a-SiO<sub>2</sub> surface at a coverage of 4.1 OH/nm², band of the Si-O stretch of OH bonded to Si (mixed with the motion of the slab's own bonds; one mode per cell) at the reacting site before the step O-H* + O-SiCl3* → (O)2SiCl2* + HCl (earlier: SiCl4 binds at O-H and loses Cl as HCl), cell area 1.5 nm² by DFT-PBEsol (remark: one small patch, and a learned potential made the glass) => mean length of the stretching bonds 1.641 Å
clean Si(001)-2×1, band of the Si-H stretch of SiH bonded to three Si (one mode per cell) at the reacting site after the step SiH3CH3(g) → SiH2CH3* + H* (at neighbouring atoms of two dimers in one row (bare Si and bare Ge)), 2.4 nm² cell by r2SCAN+rVV10 (remark: the product may have lower forms) => mean length of the stretching bonds 1.494 Å, Cartesian force constant between the bond's two atoms (along the bond) 15.9 eV/Å²